Calculated properties

crystal & space group & method & average volume per atom [Å^3/atom] \\
\hline
Co$_3$Ir & P2/m & r2SCAN & 11.8 \\